Calculated properties

K2CdSiO4 in Pca2_1 | r2SCAN meta-GGA (remark: without LO-TO splitting) | highest zone-center phonon: 958 cm-1